Calculated properties

Q: What does unimolecular rate theory on PBE0-D3(BJ) give for gaseous RuCl4 (10 Pa in 100 Pa of N2) (remark: the same calculation in ωB97M-V missed its lab check on main-group rates; the fastest channel needs a change of spin, so may be far slower; a ground state's spin is unsure)?
A: The log10 of the upper limit to the total single-step unimolecular decomposition rate in s⁻¹ at 100 °C is -17.8, the log10 of the upper limit to the total single-step unimolecular decomposition rate in s⁻¹ at 200 °C is -10.6, the log10 of the upper limit to the total single-step unimolecular decomposition rate in s⁻¹ at 300 °C is -6.5, the log10 of the upper limit to the total single-step unimolecular decomposition rate in s⁻¹ at 400 °C is -3.8 and the temperature giving an upper bound of 0.01 s⁻¹ on the total first-order rate constant for one-step unimolecular decomposition is 490 °C.

Q: What does r2SCAN give for Cl at the Σ9 (221)[1-10] symmetric tilt grain boundary in fcc Cu (substituting for Cu 1.0 Å from the boundary plane, one solute atom per 0.77 nm²) (remark: this method missed its lab check)?
A: The segregation energy ΔE<sub>seg</sub> from a bulk Cu substitutional site (negative if bound) is -0.61 eV.

Q: What does r2SCAN+rVV10 give for the reaction 1/2 F2(g) → F(surface) on F-covered Al(111) at a coverage of 1.2 F atoms/nm², starting from the clean surface (0.83 nm² cell) (remark: this method missed its lab check)?
A: The ΔE<sub>r</sub> averaged over coverage from 0 to this value is -4.20 eV.

Task: estimate the PBEsol on HSE06 geometries result for the N<sub>C</sub>-V<sub>C</sub> complex in carbon in #227 (charge -2, spin 1/2, about Cs symmetry, nucleus: C with 4 C at 1.53 to 1.55 Å, 2.45 Å from the atom with the most spin, mean of 2 alike, the higher in isotropic coupling's size of 2 such).
Answer: A<sub>iso</sub>(¹³C) 20.3 MHz, anisotropic ¹³C HFC A<sub>aniso</sub> (A∥ = A<sub>iso</sub> + 2A_aniso) 2.38 MHz and site spin magnetisation (Voronoi-cell integration) 0.020 electrons